{"formula": "trigonal antimony selenobromide", "sg": "P3m1, trigonal", "xc": "r²SCAN+D3(BJ)", "K0 [GPa]": 24}
{"formula": "orthorhombic Al6Ti4Zr3Hf", "sg": "Imm2, orthorhombic", "xc": "MACE-MPA-0 (machine-learned potential)", "K0 [GPa]": 100}
{"formula": "orthorhombic Sc3CP", "sg": "Cmcm, orthorhombic", "xc": "PET-OMAD-S (machine-learned potential)", "K0 [GPa]": 106}
{"formula": "Pd3Ag4", "sg": "Immm", "xc": "PBEsol", "K0 [GPa]": 152}
{"formula": "monoclinic Ga3AlMg4Te4Se6", "sg": "Cm, monoclinic", "xc": "PET-OMAD-S+D3(BJ) (machine-learned potential)", "K0 [GPa]": 45}
{"formula": "orthorhombic AgYMg2", "sg": "Imm2, orthorhombic", "xc": "r2SCAN", "K0 [GPa]": 55}
{"formula": "rhombohedral MoTi3C4", "sg": "R-3m, rhombohedral", "xc": "PBEsol", "K0 [GPa]": 292}
{"formula": "tetragonal Bi3SnSc8", "sg": "I4mm, tetragonal", "xc": "MACE-MPA-0 (machine-learned potential)", "K0 [GPa]": 56}